Simulation summary

At the r2SCAN+rVV10 level, CsK3Zn4Cl12 in R32 shows a mean Bader basin volume V$_{Bader}$ of Cs of 40.6 Å³, a mean Bader basin volume V$_{Bader}$ of K of 21.0 Å³, a mean Bader basin volume V$_{Bader}$ of Zn of 15.7 Å³ and a mean Bader basin volume V$_{Bader}$ of Cl of 38.0 Å³.
According to r²SCAN, Eu$_{5}$Cr$_{2}$O$_{12}$ in C2/m, monoclinic has a mean Bader basin volume V$_{Bader}$ of Eu of 15.2 Å³, a mean Bader basin volume V$_{Bader}$ of Cr of 6.6 Å³ and a mean Bader basin volume V$_{Bader}$ of O of 13.7 Å³.
According to r²SCAN, LaAl$_{11}$ in I4$_{1}$/amd, tetragonal has a mean Bader basin volume V$_{Bader}$ of La of 23.5 Å³ and a mean Bader basin volume V$_{Bader}$ of Al of 17.6 Å³.
According to r²SCAN, PdCrIrO$_{6}$ in P-31c, trigonal has a mean Bader basin volume V$_{Bader}$ of Pd of 11.8 Å³, a mean Bader basin volume V$_{Bader}$ of Cr of 6.8 Å³, a mean Bader basin volume V$_{Bader}$ of Ir of 11.0 Å³ and a mean Bader basin volume V$_{Bader}$ of O of 10.4 Å³.
According to r²SCAN, La$_{2}$MgRh$_{4}$Ge$_{3}$ in P-4m2, tetragonal has a mean Bader basin volume V$_{Bader}$ of La of 21.1 Å³, a mean Bader basin volume V$_{Bader}$ of Mg of 6.0 Å³, a mean Bader basin volume V$_{Bader}$ of Rh of 21.9 Å³ and a mean Bader basin volume V$_{Bader}$ of Ge of 17.6 Å³.
At the r2SCAN+rVV10 level, Y4BeI5 in C2/m shows a mean Bader basin volume V$_{Bader}$ of Y of 18.3 Å³, a mean Bader basin volume V$_{Bader}$ of Be of 29.7 Å³ and a mean Bader basin volume V$_{Bader}$ of I of 44.3 Å³.
At the r2SCAN+U level, CeEu$_{2}$TaO$_{6}$ in P2$_{1}$/c, monoclinic shows a mean Bader basin volume V$_{Bader}$ of Ce of 17.5 Å³, a mean Bader basin volume V$_{Bader}$ of Eu of 17.9 Å³, a mean Bader basin volume V$_{Bader}$ of Ta of 9.1 Å³ and a mean Bader basin volume V$_{Bader}$ of O of 14.0 Å³.
According to r2SCAN+rVV10, Cs$_{5}$At$_{2}$Cl$_{3}$ in C2/m, monoclinic has a mean Bader basin volume V$_{Bader}$ of Cs of 41.2 Å³, a mean Bader basin volume V$_{Bader}$ of At of 68.5 Å³ and a mean Bader basin volume V$_{Bader}$ of Cl of 40.1 Å³.
According to r2SCAN+U, ferroaxinite (Ca$_{2}$FeAl$_{2}$HSi$_{4}$BO$_{16}$) has a mean Bader basin volume V$_{Bader}$ of O of 14.3 Å³.
According to r2SCAN+rVV10, C14H21N3OS in P-1 has a mean Bader basin volume V$_{Bader}$ of C of 9.3 Å³, a mean Bader basin volume V$_{Bader}$ of H of 6.2 Å³, a mean Bader basin volume V$_{Bader}$ of O of 17.5 Å³, a mean Bader basin volume V$_{Bader}$ of N of 13.6 Å³ and a mean Bader basin volume V$_{Bader}$ of S of 31.7 Å³.
At the r²SCAN level, NiRuPt$_{2}$ in Pmmm, orthorhombic shows a mean Bader basin volume V$_{Bader}$ of Ni of 10.3 Å³, a mean Bader basin volume V$_{Bader}$ of Ru of 13.2 Å³ and a mean Bader basin volume V$_{Bader}$ of Pt of 16.0 Å³.
At the r²SCAN level, Ti4IrAg in P4/mmm shows a mean Bader basin volume V$_{Bader}$ of Ti of 13.3 Å³, a mean Bader basin volume V$_{Bader}$ of Ir of 22.3 Å³ and a mean Bader basin volume V$_{Bader}$ of Ag of 22.3 Å³.